Compound; Symmetry; System; Method; Strain energy [meV per atom]; Applied uniaxial stress (σ > 0 for tension) [GPa]
ordered Ga0.5Al0.5P; P-4m2; uniaxial ε_[100] = +3%, ε⊥ = 0; GFN1-xTB (tight binding); 7.406; 3.518